Within PBEsol, MgSbS2Br (space group C2/m) is found to have a directionally averaged hole effective mass (harmonic mean) of 2.231 mₑ, a G_VRH of 25.31 GPa, an E_VRH of 62.66 GPa, a polycrystalline Poisson's ratio ν (Hill average) of 0.238 and a vL (polycrystal) of 4.166 km/s.